First-principles data

## rhombohedral AlGeS2 (space group R-3m), constrained to the AlSnS2 lattice
HSE06 results
Fermi velocity averaged over the Fermi surface: 6.481 10⁵ m/s

## cubic In3Ca (space group Pm-3m)
PBEsol+D3(BJ) results
remark: doubtful
Fermi velocity averaged over the Fermi surface: 9.590 10⁵ m/s